First-principles data

Formula & System & Theory & Remark & Zn 2p core-level binding energy shift relative to the Zn average in the defect-free film [eV] \\
\hline
non-crystalline InGaZnO$_4$ formed by cooling at 3 kelvin per picosecond & Zn atom (neighbours O at 2.02, 2.04, 2.10 and 2.11 Å; H at 1.76 Å; nearest metal Zn at 2.77 Å; 1.76 Å from the defect) at interstitial H (charge -1; as H on metal; nearest metals Zn at 1.8 Å, In at 2.0 Å, Zn at 2.1 Å, Ga at 3.1 Å and Ga at 3.4 Å) & HSE06 ΔSCF on r2SCAN geometries & not checked against measurements; a learned potential made the glass; usually not the lowest form at this charge; includes a lasting rearrangement of the glass; without the cell's charged background, about 0.2 eV higher per unit of positive charge & -0.06 \\